First-principles data

atomic H adsorbed on Ru(10-11) | rev-vdW-DF2 | d_min(H–Ru), adsorbate H to surface Ru 1.86 Å